Simulation summary

[HSE06 on r2SCAN geometries] diamond-structure Ge (Fd-3m) in which Se replaces 1.56% of the atoms (N_Se = 6.8×10²⁰ cm⁻³), non-SOC calculation, ordered array of neutral impurities, host at its undoped r2SCAN lattice constants, conduction band edge defined at L (remark: not checked against measurements; its carriers are neither clearly free nor bound): CBM-referenced Gamma-valley energy of the dopant-free host = -0.042 eV, conduction valley offset ΔEΔ from the band edge at k/kX = 0.81 in the undoped crystal = 0.322 eV
[LAK on r2SCAN geometries] Mg-substituted Ge (Fd-3m, dopant site fraction 3.12%, dopant density 1.4×10²¹ cm⁻³), non-SOC calculation, ordered array of neutral impurities, host at its undoped r2SCAN lattice constants, conduction band edge defined at L (remark: not checked against measurements): CBM-referenced Gamma-valley energy of the dopant-free host = 0.032 eV, conduction valley shift (EΓ − Ec)_doped − (EΓ − Ec)_undoped = 0.014 eV, conduction valley offset ΔEΔ from the band edge at k/kX = 0.81 in the undoped crystal = 0.301 eV, dopant-induced change in the offset from the band edge of the conduction valley at 0.81 of the Γ–X line = 0.005 eV
[LAK on r2SCAN geometries] Cd-doped GaAlAs2 (P-4m2, 1.4×10²¹ cm⁻³, 12.5% of Al sites substituted), ordered alloy, neutral dopants in a periodic supercell, undoped r2SCAN lattice parameters, without SOC (remark: not checked against measurements): CBM-referenced Gamma-valley energy of the dopant-free host = 0.142 eV, conduction valley shift (EΓ − Ec)_doped − (EΓ − Ec)_undoped = -0.031 eV, conduction valley energy at k = 0.94·M (from Γ) relative to the CBM in the undoped host = 0.247 eV, Δ energy of the conduction valley 0.94 of the way from Γ to M above the CBM, doped vs. undoped = 0.056 eV
[r²SCAN] Ge (Fd-3m) with Be on 3.12% of the Ge sites (1.4×10²¹ cm⁻³), periodic array of neutral dopants, at the undoped r2SCAN lattice, no spin-orbit coupling, conduction band edge taken at L (remark: not checked against measurements): CBM-referenced Gamma-valley energy of the dopant-free host = -0.062 eV, conduction valley shift (EΓ − Ec)_doped − (EΓ − Ec)_undoped = 0.097 eV, conduction valley offset ΔEΔ from the band edge at k/kX = 0.81 in the undoped crystal = 0.346 eV, dopant-induced change in the offset from the band edge of the conduction valley at 0.81 of the Γ–X line = -0.049 eV
[r²SCAN] GaAlAs2:Be (P-4m2, [Be] = 6.8×10²⁰ cm⁻³, 6.25% of Ga sites), ordered alloy, neutral dopants in a periodic supercell, undoped r2SCAN lattice parameters, without SOC (remark: not checked against measurements): CBM-referenced Gamma-valley energy of the dopant-free host = 0.074 eV, conduction valley shift (EΓ − Ec)_doped − (EΓ − Ec)_undoped = 0.003 eV, conduction valley energy at k = 0.94·M (from Γ) relative to the CBM in the undoped host = 0.304 eV, Δ energy of the conduction valley 0.94 of the way from Γ to M above the CBM, doped vs. undoped = -0.013 eV
[TASK on r2SCAN geometries] germanium (space group Fd-3m) substitutionally doped with vanadium to 6.8×10²⁰ atoms/cm³ (1.56 atomic percent), non-SOC calculation, ordered array of neutral impurities, host at its undoped r2SCAN lattice constants, conduction band edge defined at L (remark: not checked against measurements): CBM-referenced Gamma-valley energy of the dopant-free host = -0.077 eV, conduction valley shift (EΓ − Ec)_doped − (EΓ − Ec)_undoped = 0.032 eV, conduction valley offset ΔEΔ from the band edge at k/kX = 0.81 in the undoped crystal = 0.439 eV, dopant-induced change in the offset from the band edge of the conduction valley at 0.81 of the Γ–X line = -0.016 eV